Computed values

Calculations on ScZrRu3Ni3 [P-4m2] (at 2.5 GPa) with r2SCAN meta-GGA yield an electronic density of states near the Fermi level (within about 0.2 eV) of 0.911 states/eV per atom. With DFT (PBE), we obtain for a 2D sheet of VS2 (vanadium(IV) sulfide) (remark: doubtful) an electronic density of states near the Fermi level (within about 0.2 eV) of 0.526 states/eV per atom, a near-EF spin polarization of -2.68 % and a maximum spin magnetic moment on a single atom of 0.517 μ_B. With DFT (PBE), we obtain for NbWTaSi6 [Fmm2] an electronic density of states near the Fermi level (within about 0.2 eV) of 0.259 states/eV per atom. Calculations on HfTiN2 [P4/mmm] with r2SCAN meta-GGA yield an electronic density of states near the Fermi level (within about 0.2 eV) of 0.415 states/eV per atom and a mean Fermi velocity ⟨vF⟩ of 7.278 10⁵ m/s. Calculations on AgCuSnBi [P3m1] with WC yield an electronic density of states near the Fermi level (within about 0.2 eV) of 0.391 states/eV per atom and a mean Fermi velocity ⟨vF⟩ of 8.439 10⁵ m/s. Calculations on KTaSe3 [Pm-3m] with PW91 yield an electronic density of states near the Fermi level (within about 0.2 eV) of 0.429 states/eV per atom. Calculations on hexagonal WC [P-6m2] with DFT (PBE) yield an electronic density of states near the Fermi level (within about 0.2 eV) of 0.146 states/eV per atom. With DFT (PBE), we obtain for TiNbAlC [P-3m1] (-0.75% biaxial strain in the (0001) plane) an electronic density of states near the Fermi level (within about 0.2 eV) of 0.306 states/eV per atom, a strain energy of 1.835 meV atom⁻¹ and an average in-plane stress (tensile positive) of -2.633 GPa. With DFT-LDA, we obtain for TaWSe4 [P-6m2] (+4.5% biaxial strain in the (0001) plane, other dimensions held) an electronic density of states near the Fermi level (within about 0.2 eV) of 0.464 states/eV per atom. Calculations on cubic Laves phase ZrV2 (+0.5% biaxial strain in the (110) plane) with DFT (PBEsol) yield an electronic density of states near the Fermi level (within about 0.2 eV) of 1.862 states/eV per atom, a strain energy of 0.207 meV atom⁻¹ and an average in-plane stress (tensile positive) of 0.293 GPa. With optB88-vdW, we obtain for fcc metallic silver an electronic density of states near the Fermi level (within about 0.2 eV) of 0.267 states/eV per atom, a mean Fermi velocity ⟨vF⟩ of 14.37 10⁵ m/s, a modulus of rigidity (Hill average) of 29.72 GPa, a Hill-averaged Young's modulus of 81.41 GPa, a c11 of 122.1 GPa and a c12 of 94.75 GPa. Experiment gives Ag (Fm-3m) a shear modulus of 28 GPa (fcc), a Young's modulus of 83 GPa (bulk reference value), a C11 of 124 GPa (single crystal, 300 K) and a C12 of 93.4 GPa (fcc, 298 K). Calculations on CdTi4P4S [I4/mmm] with DFT (PBEsol) yield an electronic density of states near the Fermi level (within about 0.2 eV) of 0.751 states/eV per atom, a modulus of rigidity (Hill average) of 22.16 GPa, a Hill-averaged Young's modulus of 61.18 GPa, a c11 of 127.8 GPa, a c12 of 47.26 GPa and a c13 of 41.80 GPa. Calculations on hcp elemental ruthenium (-2.4% biaxial strain in the (10-10) plane) with rSCAN yield an electronic density of states near the Fermi level (within about 0.2 eV) of 0.762 states/eV per atom and a mean Fermi velocity ⟨vF⟩ of 7.120 10⁵ m/s. Calculations on PbSiSb2 [P3m1] (on the lattice of PbSiBi2) with DFT (PBE) yield an electronic density of states near the Fermi level (within about 0.2 eV) of 0.285 states/eV per atom and a mean Fermi velocity ⟨vF⟩ of 7.070 10⁵ m/s. Calculations on PtNi3SiGe3 [Pm] (-1% biaxial strain in the (001) plane) with SCAN yield an electronic density of states near the Fermi level (within about 0.2 eV) of 0.300 states/eV per atom. With DFT (PBE), we obtain for WMo2C3 [P-6m2] an electronic density of states near the Fermi level (within about 0.2 eV) of 0.196 states/eV per atom.